Calculated properties

Sn5S2Se8 (space group C2/m) / r2SCAN+rVV10 / computed lowest direct bandgap: 1.088 eV
MnFe3Ni12 (space group P4/mmm), -0.5% uniaxial strain along [110] / GGA-PBEsol / unit-cell parameter a: 3.487 Å / unit cell dimension c: 14.01 Å / crystallographic density D_x: 9.036 g/cm³ / average nearest-neighbor distance: 2.455 Å / shortest Ni nearest-neighbour distance: 2.449 Å / maximum first-shell bond length around nickel: 2.496 Å
Ti4TaCrB4 (space group P3m1), on the lattice of Ti4TaCrC4 / HISS / computed band gap: 0.00 eV
Ca2SiS4 (space group P21/m) / TM (remark: doubtful: it includes the strain energy of another functional's geometry) / formation energy per atom: -1.64 eV atom⁻¹
K2CdSnBr6 (space group R3) / r2SCAN+D3(BJ) / hole conductivity effective mass (directional harmonic mean): 0.832 m_e
Pr2Fe2O3Se2 (space group I4/mmm), -3% biaxial strain in the (001) plane / PET-OMat-S (machine-learned potential) / energy difference ΔE with respect to the unstrained lattice: 20.65 meV/atom / mean in-plane stress σ_∥ (positive = tensile): -6.339 GPa
Ru3Mo3Ni2 (space group P4mm), on the lattice of W3Mo3Ni2 / r²SCAN / C33: 302.2 GPa / C44: 120.3 GPa / polycrystalline Poisson's ratio ν (Hill average): 0.274 / longitudinal wave velocity of the polycrystalline aggregate: 5.716 km s⁻¹ / polycrystalline transverse sound velocity: 3.190 km s⁻¹ / Debye temperature Θ_D from the average sound velocity: 434.4 K
Sn3Ge3S2Te4 (space group Pm) / GGA-PBEsol / unit-cell parameter a: 7.393 Å / cell length b: 4.179 Å / unit cell dimension c: 10.37 Å / crystallographic density D_x: 5.950 g/cm³ / average nearest-neighbor distance: 2.738 Å / β angle of the conventional unit cell: 90.54 degrees
TiWS3Se (space group P3m1) / optB86b-vdW / electronic density of states near the Fermi level (within about 0.4 eV): 0.286 states/eV per atom
Rb2PbSe2O8 (space group R-3m) / OFR2 / CBM effective mass: 0.61 m_e
BaCa3Te4 (space group Cmmm) / r²SCAN / volume: 35.5 Å³ per atom
RbAg3F6 (space group Cmmm), on the lattice of KAg3F6 / DFT-LDA / electronic density of states near the Fermi level (within about 0.2 eV): 0.411 states/eV per atom